First-principles data

At the r2SCAN level, YCu₂AlGa [#107] (at 20 GPa) shows a cell volume per atom of 14.8 Å³ per atom. At the PBEsol level, K₂H₄CoSe₂O₁₀ [#2] shows a maximum local spin moment of 2.576 Bohr magnetons and a median of the optical transition energies of 8.146 eV.